First-principles data

HSE06 on r²SCAN geometries predicts that an O atom (bonded to 4 Zn; 3.08 Å from the defect) at an O vacancy (charge +2; the missing O was bonded to 1 In and 3 Zn; nearest metals Zn at 2.2 Å, Zn at 2.2 Å, In at 2.6 Å, Zn at 2.6 Å and Zn at 3.5 Å) in amorphous InZnO_x (In/Zn = 1/3) (remark: such values missed their lab check; a learned potential made the glass) has a C_Q(¹⁷O) of 3.32 MHz.
HSE06 on r²SCAN geometries gives an O atom (neighbours Ga at 1.86 Å (which has 5 O), Ga at 1.87 Å (4 O), Zn at 1.94 Å (3 O); 2.48 Å from the defect) at an O vacancy with one H 2.8 Å away (charge -1; as H on metal; the missing O was bonded to 2 Ga and 1 Zn; the metals nearest to the vacant site are Ga at 1.5 Å, Ga at 1.5 Å, Zn at 2.6 Å, Ga at 3.5 Å and Zn at 3.5 Å) in amorphous GaZnO_x (Ga/Zn = 2/1) (remark: such values missed their lab check; a learned potential made the glass; metals trap two of the electrons) a C_Q(¹⁷O) of 5.26 MHz and a η (EFG) of 0.61.
LAK on r²SCAN geometries gives an O atom (bonded to 2 In, 1 Ga and 1 Zn; 3.93 Å from the defect) at interstitial H (charge +1; as a hydroxyl; nearest metals In at 2.5 Å, Zn at 2.5 Å, In at 2.6 Å, In at 2.8 Å and In at 3.0 Å) in amorphous mixed oxide of indium, gallium and zinc in the atomic proportions 4:1:1 (remark: such values missed their lab check; a learned potential made the glass) a C_Q(¹⁷O) of 2.24 MHz.
HSE06 on r²SCAN geometries predicts that an O atom (neighbours Ga at 1.86 Å (which has 4 O), Ga at 2.09 Å (4 O), In at 2.17 Å (6 O), In at 2.33 Å (6 O); 2.36 Å from the defect) at an O vacancy (charge 0; the missing O was bonded to 1 In and 2 Ga; nearest metals In at 1.5 Å, Ga at 1.6 Å, Ga at 2.4 Å, Zn at 2.7 Å and In at 3.4 Å) in amorphous mixed oxide of indium, gallium and zinc in the atomic proportions 3:1:1 (remark: such values missed their lab check; a learned potential made the glass) has a C_Q(¹⁷O) of -2.26 MHz and a η (EFG) of 0.46.